Relaxed structures from a DFT study of these cases:
- Hf(NO3)4 adsorbed on a full inhibitor layer of aniline (bound by aniline → C6H6N* + ½ H2; 5.4 per nm²) on bare Cu(111)
- the reaction Hf(NO3)4 → HfN4O12* (with its ring open) at a full inhibitor layer of aniline (bound by aniline → C6H6N* + ½ H2; 5.4 per nm²) on bare Cu(111)
- the reaction [C6H5N]H* + Hf(NO3)4 → [C6H5N]Hf(NO3)3* + HNO3 at a full inhibitor layer of aniline (bound by aniline → C6H6N* + ½ H2; 5.4 per nm²) on bare Cu(111)
- Hf(NO3)4 adsorbed on a full inhibitor layer of aniline (bound by aniline → C6H6N* + ½ H2; 5.4 per nm²), less one molecule per cell, on bare Cu(111)
- the reaction Hf(NO3)4 → HfN4O12* (with its ring open) at a full inhibitor layer of aniline (bound by aniline → C6H6N* + ½ H2; 5.4 per nm²), less one molecule per cell, on bare Cu(111)
- the reaction [C6H6N]* + Hf(NO3)4 → NO3* + [C6H6N]Hf(NO3)3 at a full inhibitor layer of aniline (bound by aniline → C6H6N* + ½ H2; 5.4 per nm²), less one molecule per cell, on bare Cu(111)

They can include metastable forms and reference structures, such as a clean host or a free molecule. Learned potentials proposed many of the starting structures, and made any amorphous part.

A slab (C42Cu108H42HfN11O12), relaxed in r2SCAN+rVV10 with the first 54 atoms held:
216
Lattice="13.0813 0 0 -6.5407 11.3288 0 0 0 32.5" pbc="T T F"
Cu 2.907 0 6
Cu 7.267 0 6
Cu 11.628 0 6
Cu 0.727 1.259 6
Cu 5.087 1.259 6
Cu 9.448 1.259 6
Cu -1.454 2.518 6
Cu 2.907 2.518 6
Cu 7.267 2.518 6
Cu 0.727 3.776 6
Cu 5.087 3.776 6
Cu 9.448 3.776 6
Cu -1.454 5.035 6
Cu 2.907 5.035 6
Cu 7.267 5.035 6
Cu -3.634 6.294 6
Cu 0.727 6.294 6
Cu 5.087 6.294 6
Cu -1.454 7.553 6
Cu 2.907 7.553 6
Cu 7.267 7.553 6
Cu -3.634 8.811 6
Cu 0.727 8.811 6
Cu 5.087 8.811 6
Cu -5.814 10.07 6
Cu -1.453 10.07 6
Cu 2.907 10.07 6
Cu 1.454 0 8.056
Cu 5.814 0 8.056
Cu 10.174 0 8.056
Cu -0.727 1.259 8.056
Cu 3.634 1.259 8.056
Cu 7.994 1.259 8.056
Cu 1.454 2.518 8.056
Cu 5.814 2.518 8.056
Cu 10.174 2.518 8.056
Cu -0.727 3.776 8.056
Cu 3.634 3.776 8.056
Cu 7.994 3.776 8.056
Cu -2.907 5.035 8.056
Cu 1.454 5.035 8.056
Cu 5.814 5.035 8.056
Cu -0.727 6.294 8.056
Cu 3.634 6.294 8.056
Cu 7.994 6.294 8.056
Cu -2.907 7.553 8.056
Cu 1.454 7.553 8.056
Cu 5.814 7.553 8.056
Cu -5.087 8.811 8.056
Cu -0.727 8.811 8.056
Cu 3.634 8.811 8.056
Cu -2.907 10.07 8.056
Cu 1.454 10.07 8.056
Cu 5.814 10.07 8.056
Cu 8.686 -0.001 10.068
Cu 6.533 1.211 10.095
Cu 10.894 1.232 10.075
Cu 2.177 1.28 10.139
Cu 0.001 2.475 10.115
Cu 4.347 2.501 10.088
Cu 8.712 2.513 10.064
Cu 2.176 3.78 10.116
Cu 6.489 3.75 10.097
Cu 10.906 3.752 10.072
Cu 4.32 5.003 10.139
Cu 8.729 5.027 10.092
Cu 0.005 5.052 10.094
Cu -2.217 6.277 10.109
Cu 2.187 6.317 10.13
Cu 6.552 6.279 10.09
Cu 0.025 7.55 10.148
Cu 4.363 7.538 10.082
Cu -2.186 8.788 10.079
Cu 2.173 8.801 10.091
Cu -0.033 10.046 10.138
Cu 4.388 10.035 10.075
Cu -4.351 10.055 10.113
Cu -6.52 11.318 10.1
Cu -2.222 11.302 10.129
Cu -4.357 7.55 10.161
Cu 6.539 8.745 10.164
Cu 7.257 4.938 12.047
Cu 2.93 10.162 11.991
Cu 11.628 0.005 12.089
Cu 5.098 1.215 12.064
Cu 9.452 1.267 12.094
Cu 7.285 2.461 12.063
Cu 11.605 2.488 12.125
Cu 0.674 3.738 12.071
Cu 9.465 3.722 12.098
Cu -1.479 4.98 12.087
Cu 5.114 6.24 12.058
Cu -1.438 7.487 12.063
Cu 3.012 7.645 12.144
Cu 7.258 10.012 12.071
Cu 2.824 0.081 12.191
Cu 2.96 2.607 12.172
Cu 2.815 5.14 12.189
Cu 0.682 6.29 12.245
Cu -3.603 8.801 12.181
Cu 0.791 8.811 12.21
Cu 5.15 8.803 12.236
Cu -1.522 10.026 12.16
Cu 0.706 11.32 12.23
Cu 0.676 1.248 12.281
Cu 5.12 3.736 12.251
Cu 9.454 6.226 12.25
Cu 7.287 7.429 12.298
N 3.965 3.316 13.832
N 1.808 5.919 13.845
N 3.927 8.477 13.785
N -2.587 9.445 13.819
N 0.67 10.121 13.806
N 1.833 0.765 13.855
H 7.65 4.149 13.872
N 8.415 6.768 13.892
H 3.461 9.35 14.035
H 7.218 9.633 14.039
H 3.481 4.171 14.105
H 2.291 6.777 14.105
H -1.555 6.919 14.058
H -0.239 9.746 14.077
H -3.019 10.315 14.128
H 5.405 1.014 14.18
H 2.282 1.626 14.164
H 0.377 3.632 14.167
H 5.138 6.068 14.215
H 8.905 0.825 14.322
H -4.309 7.648 14.261
C 7.874 4.568 14.861
C 1.476 0.067 15.021
C 4.357 2.706 15.037
C 1.409 5.321 15.047
C 8.266 5.904 14.989
C -1.692 7.465 14.998
C 4.343 7.922 15.008
C -2.227 8.758 14.996
C -5.639 10.124 14.994
C 1.334 10.394 15.018
C 5.086 1.517 15.098
C 0.7 4.116 15.094
C 4.937 6.664 15.112
C 8.71 0.177 15.177
H 7.439 2.7 15.807
C 7.754 3.726 15.955
H 0.427 8.73 16.038
H -1.036 5.79 16.149
H 6.759 8.43 16.093
C 1.052 9.609 16.148
H 3.763 9.663 16.112
H 3.42 4.224 16.23
C -1.394 6.809 16.183
C 4.147 8.657 16.185
C -2.437 9.371 16.24
C 7.169 9.428 16.158
H 6.025 0.058 16.346
C 1.747 0.626 16.28
C 5.453 0.973 16.322
H 2.215 1.6 16.335
H -0.178 2.59 16.309
C 3.995 3.309 16.252
C 0.375 3.523 16.304
C 1.745 5.934 16.266
C 8.534 6.364 16.288
H 2.272 6.881 16.259
H -2.871 10.362 16.271
C 9.198 0.53 16.43
H 5.767 5.186 16.406
C 5.293 6.154 16.351
H -4.229 7.389 16.431
H 9.822 1.411 16.53
C 8.009 4.204 17.236
C 8.399 5.532 17.387
C -1.58 7.443 17.407
C 4.47 8.131 17.424
C -2.105 8.73 17.423
C -5.652 9.999 17.4
C 1.514 9.983 17.4
C -5.098 11.272 17.449
C 5.103 1.59 17.517
C 4.367 2.767 17.47
C 0.77 4.11 17.504
C 1.439 5.329 17.474
C 5.043 6.868 17.518
C 2.311 11.116 17.553
H 7.895 3.549 18.093
O -2.208 4.107 18.069
H -1.346 6.922 18.327
H 4.305 8.732 18.31
H 1.252 9.377 18.26
H 7.202 9.448 18.305
H 1.669 0.411 18.4
H 4.071 3.272 18.383
H 0.575 3.615 18.447
H 1.739 5.813 18.397
H 8.614 5.93 18.372
H -2.278 9.243 18.363
H 9.203 0.082 18.533
H 5.404 1.155 18.463
H 5.322 6.453 18.479
O 11.233 2.041 18.712
N 11.094 3.316 18.921
O 5.154 10.962 19.782
O -1.837 3.618 20.18
O 0.634 1.717 20.256
Hf 11.604 1.558 20.799
O 9.455 1.157 20.851
O 5.614 9.114 20.868
N 5.435 10.288 20.852
N 0.98 2.294 21.371
O 2.09 2.629 21.621
O 5.501 11.047 21.904
N 9.29 1.669 22.037
O -0.028 2.457 22.164
O 10.405 2.095 22.537
O 8.241 1.737 22.586
